Calculated properties

HgMn₃Te₄ (space group R3m) / MACE-MPA-0 (machine-learned potential) (remark: not the ground state) / cell volume per atom: 34.0 Å^3/atom